Calculated properties

[MACE-MPA-0 (machine-learned potential)] Rb2CuAuC4 (space group Pmmm) (remark: doubtful: it relaxed to a cell whose proportions differ from the given one's by over 8%): lowest optical phonon at the zone centre (negative if imaginary) = 35.22 cm⁻¹
[PET-OMat-S (machine-learned potential)] CrMoV₂ (space group No. 216), -1.5% biaxial strain in the (001) plane: lowest optical phonon at the zone centre (negative if imaginary) = 227.7 cm⁻¹
[HSE06 hybrid DFT] Ti₂Zr₃Mg (space group No. 123): lowest optical phonon at the zone centre (negative if imaginary) = 69.90 cm⁻¹
[DFT (PBEsol)] AgLiTe (space group No. 67): lowest optical phonon at the zone centre (negative if imaginary) = -26.92 cm⁻¹, mean electronic relative permittivity = 6.467, long-wavelength refractive index (mean over directions) = 2.543